Calculated properties

| Formula | Space group | System | Method | Result |
|---|---|---|---|---|
| tetragonal ordered Sn0.5Ge0.5O2 | P-42_1m | - | r²SCANh | calculated VBM–CBM gap 2.9 eV |
| monoclinic HfNb2C2(10-1) slab | C2/c | - | DFT (r2SCAN) | surface energy per unit area 2.0 J/m2 |
| Ba3CaO4 | Amm2 | - | hybrid DFT (HSE06) | calculated VBM–CBM gap 3.8 eV |
| rhombohedral CdSn2As2 | R-3m | - | r²SCAN+rVV10 | volume 24 Å³ per atom |
| A15 Ti3Ir | Pm-3n | (321) surface | DFT (r2SCAN) | surface energy per unit area 2.1 J/m2 |
| tetragonal PdPtGe | P4/nmm | - | DFT (r2SCAN) | relative energy of the MgAgAs-type (half-Heusler) polymorph 17 meV/atom |
| rhombohedral Fe2Co2Al | R-3m | - | DFT (r2SCAN) | volume 12 Å³ per atom |
| Sr5Cu2O8 | I4/mmm | (101) surface | DFT (r2SCAN) | valence band maximum below the vacuum level 4.7 eV |
| orthorhombic SrCaSn(101) slab | Pnma | - | r²SCAN+rVV10 | surface energy per unit area 0.8 J/m2 |
| Dy3Co2Si3 | Cmcm | - | DFT (r2SCAN) | mass per unit volume 7.91 g/cm³; energy relative to competing phases 29 meV/atom; density of states at the Fermi level 0.32 per eV per atom |
| LiMn2N3 | Cmc21 | - | DFT (r2SCAN) | formation energy from the elements -0.4 eV per atom |
| trigonal YAl2Si2 | P-3m1 | - | DFT (r2SCAN) | bulk elastic modulus 83 GPa |
| monoclinic RuAsTe | P2_1/c | - | DFT (r2SCAN) | volume 20 Å³ per atom |
| tetragonal LiAlSnS4 | I-4 | - | r²SCAN+rVV10 | shear modulus G 18 GPa; Young's modulus 45 GPa |
| monoclinic FeNbO4 | C2/m | - | r²SCAN+U | formation energy from the elements -2.5 eV per atom |
| cubic Mg3NiO4 | Pm-3m | transition: Néel | r²SCAN+U fit to orders | T_N^MF (total-energy mapping) 496 K; θCW (fit to energies of magnetic configurations) -573 K; magnon bandwidth from energy mapping 126 meV; spin-wave velocity vsw from exchange constants fitted to different magnetic orders 46.4 km/s |